| formula | symmetry | system | theory | result |
|---|---|---|---|---|
| hexagonal RhCo | P63/mmc | - | GGA-PBE | a-axis length 2.657 Å; lattice parameter c 8.407 Å; density ρ 10.45 g/cm³; average nearest-neighbour interatomic distance 2.602 Å; minimum nearest-neighbour distance 2.602 Å |
| low-pressure Mg3BN3 | - | Si dopant on a B site, 1 in every 8 substituted | GGA-PBE | a-axis length 3.571 Å; lattice parameter c 16.26 Å; average distance from the impurity site to the 2 nearest atoms 1.654 Å; lattice volume change on a per-atom basis 1.188 % |